nitrogen interstitial in the subsurface region of Ru(101̄1), 3 N adatoms per cell (4.5 nm⁻²), the most weakly bound one moved to its preferred subsurface site no deeper than 2.15 Å while the rest remain adsorbed by RPBE on rescaled rev-vdW-DF2 geometries (remark: the same calculation in rev-vdW-DF2 missed its lab check on pure metals) → energy difference ΔE with respect to N at the surface adsorption site 1.85 eV
N at a subsurface interstitial site of Al-terminated NiAl(100), nitrogen overlayer of 10.6 atoms/nm² (7 per cell), most loosely bound atom at its most stable interstitial site 2.15–4.3 Å deep, others left adsorbed by r2SCAN+rVV10 on rescaled rev-vdW-DF2 geometries (remark: the same calculation in rev-vdW-DF2 missed its lab check on pure metals) → energy difference ΔE with respect to N at the surface adsorption site 3.00 eV